Calculated properties

r2SCAN+rVV10 predicts that a top Ga atom (originally bonded to 3 O) carrying 2 dmae (the surface has 2 H on its O atoms; dmae = 2-dimethylaminoethoxide) on unmodified β-Ga2O3(010) surface (1.37 nm² supercell) (remark: the surface is metastable, as it has a lower form) has an atoms-in-molecules (AIM) Bader charge of Ga of 1.97 e, a Σq_Bader over the ligands of -1.11 e, a displacement of the Ga atom toward the vacuum of 0.17 Å, a shortest Ga–surface bond length of 1.79 Å and a number of surface bonds retained by the Ga atom of 2.